Q: What does r²SCAN on r²SCAN+rVV10 geometries give for a C atom (in a molecule with no bond to the surface; bonded to 3 C and Hf; one of 2 alike) of intact adsorbed Hf(MeCp)2Me(OMe) on low-cristobalite SiO2 (101) facet terminated by single silanols at 4.9/nm² (θ = 0.61 nm⁻²)?
A: The C Bader charge (ground state) is -0.10 e, the Bader charge of C with the core hole (hole charge included) is -1.24 e, the screening electrons gained by the adsorbate with the core hole (Bader count, which overstates charge transfer) is 0.04 and the spread of the C 1s initial-state shifts across like atoms (highest minus lowest) is 0.06 eV.

Task: estimate the r²SCAN on r²SCAN+rVV10 geometries result for a C atom (in C8H8O2Ru; bonded to H, 2 C and Ru; one of 4 alike) of reacted tricarbonyl(1,3-cyclohexadiene)ruthenium (split into C8H8O2Ru (on Ru) and CO (on Ru)) on bare Ru(0001) (coverage 0.99 per nm²) (remark: other products may be lower; a charge-transfer final state, so the main line may lie higher).
Answer: Bader charge of C with the core hole (hole charge included) -1.15 e and screening electrons gained by the adsorbate with the core hole (Bader count, which overstates charge transfer) 0.87

Q: What does r²SCAN on r²SCAN+rVV10 geometries give for a C atom (bonded to H, O and 2 C; C-O 1.43 Å, C-C 1.52 Å; one of 3 alike) of intact adsorbed Ti(OiPr)4 on α-Al2O3 (0001) (hydroxylated, bridging OH: 15.3 nm⁻²) (θ = 0.73 nm⁻²)?
A: The C Bader charge (ground state) is 0.53 e, the Bader charge of C with the core hole (hole charge included) is -0.56 e, the screening electrons gained by the adsorbate with the core hole (Bader count, which overstates charge transfer) is 0.09 and the spread of the C 1s initial-state shifts across like atoms (highest minus lowest) is 0.10 eV.

Q: What does r²SCAN on r²SCAN+rVV10 geometries give for a C atom (in C9H17HfN2; bonded to H, 2 C and Hf; one of 5 alike) of the adsorbed product of the step HfCp(NMe2)3 → Hf(C5H5)(NMe2)2* + NMe2* on bare monoclinic HfO2(-111) (coverage 0.76 per nm²) (remark: the product may have lower forms)?
A: The C Bader charge (ground state) is -0.22 e, the Bader charge of C with the core hole (hole charge included) is -1.29 e, the screening electrons gained by the adsorbate with the core hole (Bader count, which overstates charge transfer) is 0.20 and the spread of the C 1s initial-state shifts across like atoms (highest minus lowest) is 0.30 eV.